formula; space group; system; functional; remark; IP [eV]
NaHgPS4; I-4; (100) surface plane, 9.5-Å-thick slab; DFT (PBEsol); doubtful: the cells may differ in a second way, such as a distortion that only some of them made, so their differences needn't come from the stated change; 5.72
Sn2PtS5Se; -; neutral S vacancy (VS) (site 3 of 5) in a sheet, 27-atom simulation cell; HSE12; doubtful; 6.30
In4GaNAs4; I-4; (100) surface plane, 4.5-Å-thick slab; hybrid DFT (HSE06); -; 5.03
Ag2SnS2Se; Cmc21; (100) surface, 6.1 Å film; vdW-DF3-opt1; -; 5.96
In2PAs; Pca21; (100) surface, 7.3 Å film; HSEsol; -; 5.69
MgCd2Se3; C2/m; (100) surface plane, 11.8-Å-thick slab; DFT (r2SCAN); -; 5.17
BaCuBSe3; C2/m; (100) surface plane, 5.1-Å-thick slab; DFT (PBEsol); -; 4.01
Zn3Se2Te; I-4m2; (100) surface plane, 8.2-Å-thick slab; hybrid DFT (HSE06); -; 5.91
CuHgSI; Pna2_1; (010) surface plane, 8.3-Å-thick slab; DFT (PBEsol); -; 5.22
K2NaScF6; -; film with its surfaces parallel to the (100) planes, thickness of about 12 Å, with substitution of the outermost F by H; DFT (PBEsol); -; 4.78
AcSbOSe2; P4/nmm; sheet, 1 layer; rVV10; -; 5.27
Pb4SnS4Se; Cm; (010) surface plane, 6.3-Å-thick slab; hybrid DFT (HSE06); -; 4.45
HgZn2Te3; Imm2; (010) surface plane, 6.6-Å-thick slab; vdW-DF3-opt2; -; 5.13
VSe2; Cmce; sheet, 4 layers; HSE06+D3(BJ); -; 5.90
Ba4N2HBr; R-3m; (11-20) surface plane, 8.0-Å-thick slab; DFT (PBEsol); -; 2.32
alpha-V2O5; -; (100) surface plane, 8.8-Å-thick slab; DFT (r2SCAN); -; 7.54
K4ZnSb2; R-3m; (11-20) surface plane, 5.9-Å-thick slab; hybrid DFT (HSE06); -; 2.72
RbVBr3; -; film with its surfaces parallel to the (10-10) planes, thickness of about 13 Å, with substitution of the outermost Rb by Cs; hybrid DFT (HSE06); doubtful: this k-mesh is coarse for a metal; 4.24
In2GaAsSb2; I-4m2; (100) surface plane, 6.6-Å-thick slab; mBEEF; -; 4.90
MoZnInF6; P312; (11-20) surface, 8.2 Å film; DFT (r2SCAN); -; 5.19
Pt3SeS5; -; Cu on the Pt site (CuPt) (next to 6 S) in a sheet, 1 in every 9 substituted; hybrid DFT (HSE06); doubtful; 6.37
RbZnP; P63/mmc; (11-20) surface, 10.1 Å film; DFT-LDA; -; 3.62
Mg2MnSe3; Imm2; (100) surface plane, 8.4-Å-thick slab; optPBE-vdW; not the ground state; 5.58
SrYAuSe3; -; film with its surfaces parallel to the (010) planes, about 8 Å thick, orientation given in the ordered crystal's axes, with tellurium in place of the outermost selenium; HISS+SOC; -; 5.77
KHS; Cmcm; (100) surface plane, 9.3-Å-thick slab; hybrid DFT (HSE06); -; 5.34
Hf2ZrS4Se2; Cm; ultrathin sheet, 1L nanosheet; HSE06+D3; -; 6.51
Cd2SeTe; Pmn2_1; (010) surface plane, 8.9-Å-thick slab; DFT (PBEsol); -; 5.45
AlSCl; -; neutral S vacancy (VS) in a sheet, 36-atom simulation cell; hybrid DFT (HSE06); doubtful; 8.28
MgTiN2; R-3m; (11-20) surface plane, 10.5-Å-thick slab; r2SCAN+D3(BJ)-ATM; -; 4.19
GaAl2P3; C222_1; (110) surface plane, 15.5-Å-thick slab; HISS; -; 6.27
MgCd2Zn2S5; Cm; (010) surface, 5.9 Å film; DFT (r2SCAN); -; 6.23
MgMnCu2S4; I-42m; (100) surface plane, 8.0-Å-thick slab; r2SCAN+rVV10; -; 5.06